Relaxed structures from a DFT study of Hf at the Σ13 (320)[001] symmetric tilt grain boundary in fcc Cu

They can include metastable forms and reference structures, such as a clean host or a free molecule. Learned potentials proposed many of the starting structures, and made any amorphous part.

A periodic cell (Cu149Hf), relaxed in r2SCAN with the first 24 atoms held:
150
Lattice="5.3635 6.4461 0 -5.3635 6.4461 0 0 0 25.2424" pbc="T T T"
Cu -1.787 2.502 0
Cu 1.788 2.502 0
Cu -3.575 6.273 0
Cu 0 6.273 0
Cu 3.576 6.273 0
Cu 0 8.948 0
Cu -1.787 4.928 1.133
Cu 1.788 4.928 1.133
Cu 0 11.374 1.133
Cu 0 1.008 1.271
Cu -1.787 7.453 1.271
Cu 1.788 7.454 1.271
Cu 0 3.432 1.736
Cu -1.787 9.878 1.736
Cu 1.788 9.878 1.736
Cu 0 3.432 23.506
Cu -1.787 9.878 23.506
Cu 1.788 9.878 23.506
Cu 0 1.008 23.971
Cu -1.787 7.453 23.971
Cu 1.788 7.454 23.971
Cu -1.787 4.928 24.109
Cu 1.788 4.928 24.109
Cu 0 11.374 24.109
Cu -3.576 5.951 2.441
Cu 0.001 5.952 2.445
Cu 3.575 5.951 2.445
Cu -3.576 8.448 2.708
Cu 0 8.449 2.707
Cu 3.576 8.448 2.708
Cu -1.785 4.423 3.428
Cu 1.788 4.422 3.43
Cu -0.001 10.869 3.429
Cu 0 0.504 3.804
Cu -1.787 6.951 3.802
Cu 1.788 6.952 3.805
Cu 0.003 2.952 4.271
Cu -1.79 9.399 4.271
Cu 1.789 9.399 4.27
Cu -3.575 5.437 4.86
Cu 0.006 5.432 4.868
Cu 3.572 5.433 4.868
Cu -3.575 7.926 5.247
Cu -0.002 7.929 5.243
Cu 3.578 7.928 5.244
Cu -1.783 3.938 5.831
Cu 1.788 3.937 5.844
Cu -0.002 10.384 5.831
Cu -1.781 6.421 6.286
Cu 1.789 6.429 6.293
Cu -0.006 12.867 6.287
Cu 0.004 2.463 6.743
Cu -1.791 8.909 6.744
Cu 1.788 8.912 6.739
Cu -3.575 4.923 7.314
Cu 0.01 4.925 7.335
Cu 3.568 4.926 7.335
Cu -3.575 7.403 7.709
Cu 0.001 7.417 7.716
Cu 3.576 7.417 7.717
Cu 1.79 3.445 8.321
Cu -1.774 3.458 8.281
Cu -0.013 9.903 8.282
Cu -1.787 5.902 8.772
Cu 1.789 5.899 8.789
Cu 0.002 12.348 8.774
Cu 1.789 8.435 9.149
Cu 0.017 1.969 9.156
Cu -1.803 8.415 9.156
Cu -3.575 4.421 9.833
Cu 0.018 4.407 9.872
Cu 3.561 4.406 9.873
Cu 0.004 6.901 10.14
Cu 3.573 6.901 10.14
Cu -3.574 6.905 10.164
Cu -1.773 2.966 10.755
Cu -0.012 9.411 10.758
Cu 1.788 2.961 10.892
Cu -1.755 5.434 11.31
Cu 1.789 5.367 11.349
Cu -0.031 11.88 11.312
Cu -0.027 1.497 11.483
Cu -1.759 7.944 11.483
Cu 1.788 7.876 11.461
Cu -0.072 3.894 12.621
Cu 0.014 6.575 12.621
Cu 3.563 6.576 12.622
Cu -3.574 6.664 12.622
Cu -1.716 10.34 12.623
Hf 1.791 10.336 12.622
Cu -0.026 1.498 13.761
Cu -1.759 7.944 13.761
Cu 1.787 7.877 13.783
Cu -1.755 5.434 13.932
Cu 1.788 5.368 13.895
Cu -0.03 11.88 13.933
Cu 1.79 2.961 14.353
Cu -1.773 2.966 14.487
Cu -0.013 9.412 14.486
Cu -3.574 6.905 15.08
Cu 0.004 6.901 15.103
Cu 3.573 6.901 15.103
Cu -3.575 4.422 15.411
Cu 0.018 4.406 15.371
Cu 3.56 4.407 15.371
Cu 0.018 1.969 16.087
Cu -1.803 8.415 16.088
Cu 1.789 8.435 16.095
Cu -1.788 5.902 16.47
Cu 1.788 5.899 16.454
Cu 0.001 12.348 16.471
Cu 1.789 3.445 16.923
Cu -1.773 3.457 16.962
Cu -0.013 9.903 16.962
Cu -3.575 7.404 17.535
Cu 0.002 7.417 17.527
Cu 3.576 7.417 17.527
Cu -3.575 4.923 17.928
Cu 0.009 4.925 17.908
Cu 3.567 4.925 17.907
Cu 0.005 2.462 18.5
Cu -1.791 8.909 18.5
Cu 1.789 8.912 18.504
Cu 1.789 6.429 18.95
Cu -1.782 6.421 18.957
Cu -0.005 12.868 18.956
Cu -1.784 3.938 19.411
Cu 1.788 3.936 19.399
Cu -0.003 10.384 19.412
Cu -3.575 7.927 19.996
Cu -0.002 7.929 20
Cu 3.579 7.929 20
Cu -3.576 5.437 20.382
Cu 0.006 5.433 20.374
Cu 3.571 5.433 20.374
Cu 0.003 2.952 20.971
Cu -1.79 9.399 20.971
Cu 1.789 9.399 20.973
Cu 0 0.504 21.439
Cu -1.788 6.951 21.439
Cu 1.788 6.952 21.437
Cu -1.786 4.424 21.814
Cu 1.788 4.423 21.812
Cu -0.001 10.869 21.814
Cu -3.575 8.448 22.535
Cu 0 8.449 22.536
Cu 3.576 8.448 22.534
Cu -3.575 5.951 22.801
Cu 0 5.952 22.797
Cu 3.575 5.952 22.798

A periodic cell (Cu149Hf), relaxed in r2SCAN with the first 24 atoms held:
150
Lattice="5.3635 6.4461 0 -5.3635 6.4461 0 0 0 25.2424" pbc="T T T"
Cu -1.787 2.502 0
Cu 1.788 2.502 0
Cu -3.575 6.273 0
Cu 0 6.273 0
Cu 3.576 6.273 0
Cu 0 8.948 0
Cu -1.787 4.928 1.133
Cu 1.788 4.928 1.133
Cu 0 11.374 1.133
Cu 0 1.008 1.271
Cu -1.787 7.453 1.271
Cu 1.788 7.454 1.271
Cu 0 3.432 1.736
Cu -1.787 9.878 1.736
Cu 1.788 9.878 1.736
Cu 0 3.432 23.506
Cu -1.787 9.878 23.506
Cu 1.788 9.878 23.506
Cu 0 1.008 23.971
Cu -1.787 7.453 23.971
Cu 1.788 7.454 23.971
Cu -1.787 4.928 24.109
Cu 1.788 4.928 24.109
Cu 0 11.374 24.109
Cu -3.575 5.921 2.439
Cu 0.008 5.915 2.452
Cu 3.57 5.915 2.451
Cu -3.576 8.41 2.698
Cu -0.003 8.406 2.696
Cu 3.578 8.406 2.696
Cu -1.779 4.361 3.418
Cu 1.789 4.363 3.434
Cu -0.007 10.807 3.418
Cu -0.002 0.421 3.793
Cu -1.785 6.868 3.792
Cu 1.789 6.873 3.815
Cu 1.788 9.312 4.239
Cu 0.008 2.867 4.254
Cu -1.795 9.313 4.254
Cu -3.575 5.312 4.846
Cu 0.009 5.325 4.883
Cu 3.569 5.325 4.883
Cu -3.575 7.797 5.206
Cu -0.009 7.807 5.216
Cu 3.585 7.807 5.216
Cu -1.773 3.808 5.809
Cu -0.014 10.253 5.808
Cu 1.789 3.806 5.861
Cu -1.806 6.256 6.27
Cu 1.788 6.259 6.316
Cu 0.019 12.703 6.272
Cu 0.028 2.301 6.689
Cu -1.815 8.747 6.689
Cu 1.788 8.757 6.651
Cu -3.576 4.726 7.333
Cu -0.007 4.725 7.383
Cu 3.586 4.725 7.383
Cu -0.04 7.205 7.645
Cu 3.614 7.205 7.646
Cu -3.575 7.22 7.679
Cu -1.785 3.221 8.243
Cu -0.002 9.666 8.245
Cu 1.788 3.255 8.384
Cu 1.789 5.624 8.821
Cu -1.81 5.697 8.803
Cu 0.023 12.144 8.806
Cu 1.788 8.088 8.944
Cu -0.005 1.785 9.058
Cu -1.782 8.23 9.058
Cu -0.194 4.122 10.046
Cu -1.594 10.569 10.046
Cu -0.004 6.731 10.1
Cu 3.579 6.732 10.1
Cu -3.575 6.835 10.148
Hf 1.789 10.486 10.131
Cu 1.788 2.982 10.996
Cu -0.054 1.517 11.346
Cu 1.787 5.418 11.333
Cu 1.786 7.936 11.261
Cu -1.733 7.965 11.346
Cu -1.742 5.476 11.46
Cu -0.046 11.922 11.461
Cu -1.802 2.974 11.988
Cu 0.014 9.421 11.989
Cu 0.053 6.818 12.599
Cu 3.522 6.818 12.599
Cu -3.574 6.865 12.604
Cu 0.133 4.219 12.77
Cu 3.442 4.219 12.77
Cu -3.575 4.368 12.935
Cu 1.789 8.328 13.605
Cu -0.029 1.81 13.651
Cu -1.757 8.256 13.652
Cu 1.788 5.72 13.948
Cu -1.743 5.74 13.964
Cu -0.044 12.187 13.964
Cu 1.788 3.232 14.423
Cu -1.769 3.304 14.479
Cu -0.016 9.75 14.48
Cu -3.575 7.193 15.039
Cu 0.033 7.213 15.039
Cu 3.545 7.213 15.039
Cu -3.575 4.721 15.448
Cu 0.03 4.698 15.406
Cu 3.546 4.698 15.406
Cu 0 2.224 16.027
Cu -1.787 8.67 16.027
Cu 1.789 8.692 16.02
Cu -1.767 6.16 16.457
Cu 1.789 6.169 16.467
Cu -0.02 12.607 16.456
Cu -1.78 3.683 16.945
Cu 1.788 3.671 16.933
Cu -0.008 10.128 16.946
Cu -3.576 7.624 17.493
Cu 0.003 7.637 17.5
Cu 3.574 7.638 17.5
Cu -3.576 5.134 17.918
Cu 0.009 5.128 17.913
Cu 3.567 5.127 17.912
Cu 0.004 2.64 18.477
Cu -1.791 9.086 18.477
Cu 1.789 9.093 18.477
Cu -0.002 0.148 18.943
Cu -1.785 6.595 18.944
Cu 1.788 6.599 18.949
Cu -1.784 4.091 19.397
Cu 1.788 4.087 19.397
Cu -0.003 10.537 19.397
Cu -3.576 8.057 19.983
Cu -0.001 8.061 19.985
Cu 3.577 8.061 19.984
Cu -3.576 5.555 20.376
Cu 0.001 5.556 20.374
Cu 3.574 5.557 20.374
Cu 0 3.049 20.96
Cu -1.788 9.495 20.96
Cu 1.788 9.497 20.96
Cu 0.001 0.588 21.436
Cu -1.789 7.034 21.436
Cu 1.788 7.037 21.438
Cu -1.787 4.493 21.806
Cu 1.788 4.493 21.805
Cu -0.002 10.939 21.806
Cu -3.575 8.494 22.528
Cu 0.001 8.493 22.528
Cu 3.576 8.493 22.527
Cu -3.575 5.985 22.802
Cu 0 5.986 22.801
Cu 3.576 5.987 22.802

A periodic cell (Cu150Hf), relaxed in r2SCAN with the first 24 atoms held:
151
Lattice="5.3635 6.4461 0 -5.3635 6.4461 0 0 0 25.2424" pbc="T T T"
Cu -1.787 2.502 0
Cu 1.788 2.502 0
Cu -3.575 6.273 0
Cu 0 6.273 0
Cu 3.576 6.273 0
Cu 0 8.948 0
Cu -1.787 4.928 1.133
Cu 1.788 4.928 1.133
Cu 0 11.374 1.133
Cu 0 1.008 1.271
Cu -1.787 7.453 1.271
Cu 1.788 7.454 1.271
Cu 0 3.432 1.736
Cu -1.787 9.878 1.736
Cu 1.788 9.878 1.736
Cu 0 3.432 23.506
Cu -1.787 9.878 23.506
Cu 1.788 9.878 23.506
Cu 0 1.008 23.971
Cu -1.787 7.453 23.971
Cu 1.788 7.454 23.971
Cu -1.787 4.928 24.109
Cu 1.788 4.928 24.109
Cu 0 11.374 24.109
Cu -0.002 5.948 2.437
Cu 3.577 5.949 2.433
Cu -3.574 5.951 2.437
Cu -3.576 8.445 2.699
Cu 0.001 8.443 2.697
Cu 3.575 8.443 2.698
Cu -1.79 4.415 3.418
Cu 1.787 4.416 3.411
Cu 0.006 10.863 3.416
Cu 0.003 0.497 3.791
Cu -1.788 6.945 3.794
Cu 1.788 6.938 3.79
Cu -0.005 2.943 4.252
Cu -1.784 9.389 4.251
Cu 1.789 9.385 4.253
Cu -3.569 5.424 4.849
Cu -0.009 5.42 4.847
Cu 3.582 5.424 4.839
Cu -3.577 7.917 5.23
Cu 0.006 7.911 5.223
Cu 3.573 7.909 5.226
Cu -1.798 3.919 5.816
Cu 1.786 3.925 5.785
Cu 0.012 10.369 5.804
Cu -1.789 6.415 6.275
Cu 1.783 6.394 6.262
Cu 0.01 12.854 6.266
Cu -0.016 2.441 6.708
Cu -1.773 8.891 6.705
Cu 1.791 8.885 6.717
Cu -3.567 4.915 7.304
Cu -0.025 4.902 7.296
Cu 3.592 4.902 7.278
Cu -3.572 7.403 7.707
Cu 0.013 7.385 7.69
Cu 3.564 7.372 7.68
Cu 1.782 3.431 8.169
Cu 0.034 9.883 8.242
Cu -1.808 3.424 8.278
Cu 1.783 5.84 8.739
Cu 0.009 12.342 8.746
Cu -1.797 5.886 8.77
Cu -0.044 1.94 9.111
Cu -1.748 8.399 9.107
Cu 1.803 8.376 9.134
Cu -3.561 4.408 9.832
Cu -0.043 4.373 9.807
Cu 3.618 4.394 9.779
Cu 0.022 6.839 10.116
Cu 3.533 6.842 10.128
Cu -3.572 6.899 10.153
Cu 1.792 2.965 10.493
Cu 0.05 9.371 10.705
Cu -1.843 2.923 10.817
Cu -1.764 5.31 11.318
Cu 1.76 5.334 11.303
Cu 0.028 11.843 11.258
Cu -0.091 1.423 11.434
Cu -1.718 7.813 11.434
Cu 1.753 7.87 11.479
Cu 1.741 2.207 12.622
Cu -0.079 3.863 12.623
Cu -3.556 6.315 12.621
Cu 0.01 6.484 12.622
Cu 3.543 6.576 12.622
Cu 1.693 10.234 12.621
Hf -1.659 10.309 12.621
Cu -0.091 1.422 13.809
Cu -1.717 7.815 13.809
Cu 1.753 7.871 13.764
Cu -1.764 5.312 13.926
Cu 1.761 5.335 13.942
Cu 0.029 11.843 13.984
Cu -1.842 2.924 14.426
Cu 0.05 9.372 14.537
Cu 1.793 2.966 14.75
Cu 0.022 6.841 15.128
Cu 3.532 6.842 15.115
Cu -3.571 6.899 15.089
Cu -3.561 4.408 15.412
Cu -0.044 4.374 15.436
Cu 3.618 4.395 15.465
Cu -0.043 1.941 16.132
Cu -1.749 8.399 16.136
Cu 1.803 8.376 16.109
Cu 1.783 5.841 16.505
Cu -1.797 5.887 16.473
Cu 0.009 12.343 16.496
Cu -1.809 3.424 16.966
Cu 0.034 9.884 17
Cu 1.782 3.432 17.074
Cu -3.571 7.403 17.535
Cu 0.013 7.385 17.554
Cu 3.564 7.373 17.563
Cu -3.568 4.916 17.939
Cu -0.026 4.902 17.947
Cu 3.592 4.904 17.964
Cu -0.015 2.442 18.535
Cu -1.772 8.891 18.538
Cu 1.791 8.886 18.526
Cu -1.789 6.415 18.968
Cu 1.783 6.395 18.981
Cu 0.01 12.854 18.976
Cu -1.797 3.92 19.426
Cu 0.012 10.369 19.438
Cu 1.786 3.926 19.457
Cu -3.577 7.918 20.012
Cu 0.007 7.912 20.02
Cu 3.573 7.91 20.017
Cu -3.57 5.425 20.394
Cu -0.009 5.421 20.396
Cu 3.581 5.424 20.403
Cu -0.004 2.943 20.99
Cu -1.783 9.389 20.992
Cu 1.79 9.386 20.99
Cu -1.788 6.945 21.449
Cu 0.002 0.498 21.451
Cu 1.788 6.939 21.453
Cu -1.79 4.416 21.824
Cu 1.787 4.417 21.831
Cu 0.005 10.863 21.826
Cu -3.576 8.445 22.544
Cu 0.001 8.444 22.546
Cu 3.575 8.443 22.544
Cu -0.002 5.95 22.806
Cu 3.578 5.949 22.809
Cu -3.575 5.951 22.806

A periodic cell (Cu149Hf), relaxed in r2SCAN with the first 24 atoms held:
150
Lattice="5.3635 6.4461 0 -5.3635 6.4461 0 0 0 25.2424" pbc="T T T"
Cu -1.787 2.502 0
Cu 1.788 2.502 0
Cu -3.575 6.273 0
Cu 0 6.273 0
Cu 3.576 6.273 0
Cu 0 8.948 0
Cu -1.787 4.928 1.133
Cu 1.788 4.928 1.133
Cu 0 11.374 1.133
Cu 0 1.008 1.271
Cu -1.787 7.453 1.271
Cu 1.788 7.454 1.271
Cu 0 3.432 1.736
Cu -1.787 9.878 1.736
Cu 1.788 9.878 1.736
Cu 0 3.432 23.506
Cu -1.787 9.878 23.506
Cu 1.788 9.878 23.506
Cu 0 1.008 23.971
Cu -1.787 7.453 23.971
Cu 1.788 7.454 23.971
Cu -1.787 4.928 24.109
Cu 1.788 4.928 24.109
Cu 0 11.374 24.109
Cu -3.573 5.939 2.449
Cu 3.574 5.939 2.45
Cu 0.001 5.937 2.453
Cu -3.573 8.436 2.71
Cu 0 8.434 2.714
Cu 3.573 8.435 2.71
Cu -1.783 4.399 3.436
Cu 1.785 4.399 3.436
Cu 0.001 10.852 3.433
Cu 0.001 0.481 3.806
Cu -1.784 6.925 3.812
Cu 1.785 6.924 3.813
Cu 0 2.922 4.276
Cu -1.784 9.372 4.279
Cu 1.784 9.372 4.279
Cu -3.565 5.396 4.872
Cu 0.002 5.393 4.889
Cu 3.567 5.396 4.873
Cu -3.569 7.893 5.243
Cu 3.571 7.893 5.243
Cu 0 7.888 5.257
Cu 0 10.342 5.85
Cu -1.78 3.892 5.857
Cu 1.783 3.892 5.858
Cu -1.779 6.372 6.306
Cu 1.781 6.372 6.308
Cu 0.001 12.821 6.268
Cu 0.001 2.419 6.745
Cu -1.786 8.86 6.756
Cu 1.787 8.861 6.756
Cu -3.567 4.858 7.334
Cu 3.569 4.858 7.336
Cu 0.001 4.857 7.395
Cu -3.577 7.358 7.695
Cu 0.001 7.354 7.725
Cu 3.577 7.358 7.695
Cu -1.804 3.389 8.352
Cu 1.806 3.389 8.353
Cu 0.001 9.816 8.351
Cu 0.002 12.254 8.715
Cu -1.813 5.835 8.806
Cu 1.814 5.834 8.809
Cu 0 1.908 9.129
Cu -1.778 8.352 9.178
Cu 1.781 8.351 9.178
Cu -3.618 4.358 9.889
Cu 3.621 4.357 9.893
Cu -0.002 4.229 9.953
Cu -0.001 6.724 10.122
Cu -3.682 6.826 10.107
Cu 3.686 6.824 10.107
Cu -1.927 2.873 10.934
Cu 1.922 2.872 10.928
Hf 0.005 9.255 11.339
Cu -1.796 5.229 11.37
Cu 1.792 5.224 11.37
Cu -1.889 7.569 11.392
Cu 1.89 7.56 11.389
Cu 0.002 11.894 11.363
Cu -0.001 1.575 11.473
Cu -3.633 6.621 12.647
Cu 0 6.578 12.592
Cu 3.634 6.617 12.646
Cu -0.002 3.927 12.671
Cu -1.872 10.533 12.78
Cu 1.871 10.538 12.784
Cu -1.779 8.113 13.621
Cu 1.782 8.115 13.618
Cu -0.001 1.574 13.757
Cu -1.763 5.56 13.932
Cu 1.763 5.56 13.931
Cu 0 11.948 13.956
Cu -1.771 3.097 14.397
Cu 1.772 3.096 14.396
Cu 0.001 9.557 14.358
Cu 0.001 7.056 15.031
Cu -3.548 7.035 15.066
Cu 3.549 7.034 15.065
Cu -3.557 4.535 15.38
Cu 0 4.534 15.361
Cu 3.558 4.535 15.379
Cu -1.784 8.54 16.01
Cu 1.786 8.541 16.009
Cu 0 2.089 16.062
Cu -1.769 6.018 16.446
Cu 1.771 6.017 16.446
Cu 0 12.466 16.445
Cu -1.787 3.549 16.919
Cu 1.787 3.548 16.918
Cu 0 10.002 16.904
Cu -3.564 7.512 17.501
Cu 0.001 7.516 17.485
Cu 3.564 7.512 17.5
Cu -3.571 5.015 17.889
Cu 0 5.01 17.897
Cu 3.571 5.016 17.889
Cu 0 2.54 18.482
Cu -1.782 8.99 18.463
Cu 1.783 8.991 18.463
Cu 0 0.056 18.929
Cu -1.784 6.501 18.937
Cu 1.784 6.501 18.937
Cu -1.789 4.001 19.387
Cu 1.79 4.002 19.386
Cu 0 10.456 19.381
Cu -3.572 7.987 19.98
Cu 0.001 7.987 19.974
Cu 3.572 7.987 19.979
Cu -3.576 5.489 20.36
Cu 0 5.485 20.365
Cu 3.576 5.489 20.36
Cu 0 2.996 20.96
Cu -1.784 9.442 20.953
Cu 1.785 9.442 20.952
Cu 0 0.543 21.426
Cu -1.787 6.989 21.43
Cu 1.786 6.988 21.429
Cu -1.791 4.455 21.802
Cu 1.791 4.455 21.802
Cu 0 10.901 21.802
Cu -3.574 8.468 22.524
Cu 0 8.468 22.524
Cu 3.575 8.469 22.524
Cu -3.577 5.966 22.794
Cu 0 5.966 22.795
Cu 3.576 5.967 22.794

A periodic cell (Cu150Hf), relaxed in r2SCAN with the first 24 atoms held:
151
Lattice="5.3635 6.4461 0 -5.3635 6.4461 0 0 0 25.2424" pbc="T T T"
Cu -1.787 2.502 0
Cu 1.788 2.502 0
Cu -3.575 6.273 0
Cu 0 6.273 0
Cu 3.576 6.273 0
Cu 0 8.948 0
Cu -1.787 4.928 1.133
Cu 1.788 4.928 1.133
Cu 0 11.374 1.133
Cu 0 1.008 1.271
Cu -1.787 7.453 1.271
Cu 1.788 7.454 1.271
Cu 0 3.432 1.736
Cu -1.787 9.878 1.736
Cu 1.788 9.878 1.736
Cu 0 3.432 23.506
Cu -1.787 9.878 23.506
Cu 1.788 9.878 23.506
Cu 0 1.008 23.971
Cu -1.787 7.453 23.971
Cu 1.788 7.454 23.971
Cu -1.787 4.928 24.109
Cu 1.788 4.928 24.109
Cu 0 11.374 24.109
Cu -3.578 5.95 2.433
Cu 0.002 5.95 2.433
Cu 3.576 5.953 2.433
Cu -3.573 8.446 2.69
Cu -0.003 8.446 2.691
Cu 3.575 8.447 2.694
Cu -1.788 4.42 3.405
Cu 1.792 4.42 3.415
Cu -0.005 10.866 3.415
Cu 0 0.503 3.785
Cu -1.788 6.94 3.781
Cu 1.787 6.949 3.785
Cu 0.007 2.947 4.239
Cu -1.789 9.39 4.247
Cu 1.78 9.393 4.238
Cu -3.583 5.425 4.842
Cu 0.008 5.425 4.841
Cu 3.576 5.434 4.838
Cu -3.568 7.916 5.213
Cu -0.009 7.916 5.212
Cu 3.576 7.927 5.216
Cu -1.787 3.933 5.766
Cu 1.802 3.93 5.805
Cu -0.015 10.376 5.804
Cu -1.788 6.4 6.253
Cu 1.791 6.421 6.256
Cu -0.004 12.867 6.256
Cu 0.023 2.454 6.683
Cu -1.789 8.89 6.712
Cu 1.765 8.901 6.683
Cu -3.598 4.909 7.289
Cu 0.023 4.909 7.29
Cu 3.575 4.924 7.284
Cu -3.564 7.386 7.673
Cu -0.014 7.386 7.672
Cu 3.575 7.422 7.679
Cu -1.788 3.453 8.127
Cu 1.821 3.433 8.258
Cu -0.032 9.879 8.257
Cu -1.788 5.862 8.732
Cu 1.806 5.9 8.729
Cu -0.018 12.347 8.729
Cu 0.043 1.961 9.08
Cu -1.787 8.377 9.133
Cu 1.744 8.406 9.08
Cu -3.662 4.4 9.803
Cu 0.086 4.4 9.805
Cu 3.577 4.422 9.797
Cu -3.598 6.876 10.114
Cu 0.023 6.875 10.113
Cu 3.576 6.911 10.119
Cu -1.788 2.971 10.395
Cu 1.889 2.944 10.777
Cu -0.1 9.39 10.776
Cu -1.789 5.3 11.212
Cu 1.864 5.435 11.281
Cu -0.073 11.882 11.282
Cu -0.009 1.561 11.428
Cu 1.796 8.006 11.428
Cu -1.787 7.799 11.46
Cu 0.318 3.928 12.502
Cu 1.471 10.373 12.501
Cu -1.788 2.743 12.641
Cu -3.656 6.623 12.567
Cu 0.082 6.619 12.564
Cu 3.577 6.6 12.618
Cu -1.787 10.359 12.609
Cu -1.786 7.945 13.735
Cu -0.009 1.505 13.789
Hf -1.788 5.238 13.842
Cu 1.797 7.949 13.789
Cu 1.796 5.393 13.918
Cu -0.006 11.839 13.918
Cu 1.81 2.955 14.422
Cu -0.018 9.401 14.42
Cu -1.789 2.81 14.916
Cu 3.577 6.804 15.111
Cu -3.589 6.863 15.091
Cu 0.015 6.861 15.09
Cu 3.578 4.356 15.39
Cu 0.083 4.337 15.511
Cu 1.705 10.784 15.512
Cu -1.786 8.342 16.079
Cu 0.065 1.907 16.172
Cu 1.723 8.351 16.171
Cu -1.787 5.822 16.519
Cu 1.795 5.856 16.498
Cu -0.005 12.303 16.499
Cu 1.849 3.385 16.994
Cu -0.059 9.831 16.995
Cu -1.788 3.426 17.143
Cu 3.576 7.382 17.542
Cu -3.545 7.347 17.562
Cu -0.029 7.346 17.563
Cu 3.576 4.893 17.94
Cu -3.608 4.881 17.979
Cu 0.034 4.88 17.979
Cu -1.787 8.845 18.541
Cu 0.028 2.422 18.557
Cu 1.762 8.868 18.557
Cu -1.787 6.367 19.008
Cu 1.794 6.398 18.979
Cu -0.006 12.845 18.979
Cu 1.809 3.903 19.438
Cu -0.02 10.35 19.438
Cu -1.787 3.907 19.487
Cu -3.571 7.888 20.032
Cu -0.004 7.887 20.032
Cu 3.577 7.906 20.017
Cu -3.588 5.405 20.411
Cu 0.013 5.405 20.41
Cu 3.575 5.416 20.396
Cu 0.011 2.93 21.003
Cu -1.787 9.372 20.993
Cu 1.778 9.377 21.003
Cu -0.005 0.487 21.456
Cu -1.788 6.929 21.468
Cu 1.793 6.933 21.455
Cu -1.787 4.408 21.841
Cu 1.798 4.407 21.829
Cu -0.01 10.855 21.829
Cu 3.576 8.44 22.546
Cu -3.574 8.438 22.551
Cu 0 8.438 22.551
Cu -3.58 5.945 22.811
Cu 0.005 5.945 22.811
Cu 3.576 5.947 22.811

A periodic cell (Cu149Hf), relaxed in r2SCAN with the first 24 atoms held:
150
Lattice="5.3635 6.4461 0 -5.3635 6.4461 0 0 0 25.2424" pbc="T T T"
Cu -1.787 2.502 0
Cu 1.788 2.502 0
Cu -3.575 6.273 0
Cu 0 6.273 0
Cu 3.576 6.273 0
Cu 0 8.948 0
Cu -1.787 4.928 1.133
Cu 1.788 4.928 1.133
Cu 0 11.374 1.133
Cu 0 1.008 1.271
Cu -1.787 7.453 1.271
Cu 1.788 7.454 1.271
Cu 0 3.432 1.736
Cu -1.787 9.878 1.736
Cu 1.788 9.878 1.736
Cu 0 3.432 23.506
Cu -1.787 9.878 23.506
Cu 1.788 9.878 23.506
Cu 0 1.008 23.971
Cu -1.787 7.453 23.971
Cu 1.788 7.454 23.971
Cu -1.787 4.928 24.109
Cu 1.788 4.928 24.109
Cu 0 11.374 24.109
Cu -3.573 5.946 2.443
Cu 0.001 5.946 2.443
Cu 3.573 5.946 2.443
Cu -3.574 8.443 2.705
Cu 0.001 8.444 2.708
Cu 3.574 8.443 2.706
Cu -1.784 4.414 3.429
Cu 1.785 4.414 3.429
Cu 0.001 10.861 3.428
Cu 0 0.498 3.79
Cu -1.782 6.94 3.801
Cu 1.783 6.94 3.801
Cu 0 2.939 4.271
Cu -1.79 9.389 4.268
Cu 1.79 9.388 4.268
Cu -3.57 5.419 4.862
Cu 0.001 5.419 4.871
Cu 3.573 5.419 4.862
Cu -3.57 7.908 5.235
Cu 0 7.917 5.246
Cu 3.569 7.908 5.237
Cu -1.782 3.917 5.838
Cu 1.783 3.917 5.838
Cu 0 10.367 5.834
Cu -1.78 6.408 6.287
Cu 1.781 6.407 6.288
Cu 0 12.854 6.261
Cu 0 2.427 6.73
Cu -1.787 8.889 6.74
Cu 1.788 8.89 6.74
Cu -3.559 4.905 7.311
Cu 0.002 4.893 7.345
Cu 3.56 4.904 7.311
Cu -3.573 7.39 7.708
Cu 0 7.384 7.721
Cu 3.572 7.39 7.709
Cu -1.76 3.408 8.296
Cu 1.761 3.407 8.297
Cu 0.001 9.888 8.284
Cu -0.001 12.333 8.732
Cu -1.782 5.872 8.78
Cu 1.784 5.871 8.782
Cu -1.777 8.397 9.147
Cu 1.778 8.396 9.148
Cu 0 1.944 9.165
Cu -3.534 4.367 9.795
Cu 3.534 4.365 9.797
Cu 0 4.363 9.919
Cu 0 6.831 10.16
Cu -3.554 6.926 10.152
Cu 3.554 6.926 10.155
Cu 0 9.323 10.761
Cu -1.826 2.983 10.871
Cu 1.825 2.983 10.872
Cu -1.836 5.4 11.358
Cu 1.836 5.4 11.359
Hf 0.001 11.822 11.403
Cu -0.001 1.599 11.5
Cu -1.761 7.926 11.493
Cu 1.76 7.926 11.493
Cu 0 3.948 12.644
Cu 0.001 6.572 12.624
Cu -3.52 6.713 12.687
Cu 3.521 6.71 12.689
Cu -1.872 10.318 12.697
Cu 1.874 10.316 12.698
Cu 0.001 1.512 13.777
Cu -1.734 7.982 13.785
Cu 1.735 7.982 13.785
Cu -1.783 5.433 13.922
Cu 1.783 5.433 13.923
Cu 0 11.931 14.027
Cu -1.779 2.989 14.418
Cu 1.781 2.989 14.417
Cu 0.001 9.516 14.38
Cu 0.001 6.917 15.097
Cu -3.553 6.951 15.122
Cu 3.555 6.95 15.123
Cu -3.558 4.449 15.386
Cu 0 4.426 15.364
Cu 3.56 4.449 15.385
Cu 0 2.001 16.096
Cu -1.771 8.46 16.089
Cu 1.773 8.459 16.089
Cu -1.777 5.926 16.473
Cu 1.778 5.926 16.474
Cu 0.001 12.394 16.509
Cu -1.788 3.473 16.933
Cu 1.788 3.473 16.932
Cu 0.001 9.935 16.927
Cu -3.565 7.442 17.543
Cu 0.001 7.444 17.532
Cu 3.566 7.443 17.543
Cu -3.571 4.945 17.91
Cu 0 4.94 17.908
Cu 3.571 4.945 17.909
Cu 0 2.486 18.503
Cu -1.785 8.935 18.505
Cu 1.786 8.935 18.505
Cu 0 0.004 18.97
Cu -1.782 6.444 18.957
Cu 1.782 6.444 18.957
Cu -1.787 3.954 19.402
Cu 1.787 3.955 19.402
Cu 0.001 10.404 19.401
Cu -3.573 7.946 20.005
Cu 0.001 7.946 20.002
Cu 3.575 7.946 20.005
Cu -3.573 5.448 20.373
Cu 0 5.446 20.376
Cu 3.574 5.448 20.373
Cu 0 2.964 20.974
Cu -1.787 9.411 20.975
Cu 1.787 9.411 20.975
Cu 0 0.516 21.447
Cu -1.787 6.962 21.44
Cu 1.786 6.962 21.44
Cu -1.789 4.431 21.811
Cu 1.788 4.431 21.811
Cu 0 10.88 21.81
Cu -3.576 8.454 22.538
Cu 0 8.454 22.537
Cu 3.575 8.454 22.537
Cu -3.575 5.955 22.799
Cu 0 5.955 22.799
Cu 3.574 5.955 22.798
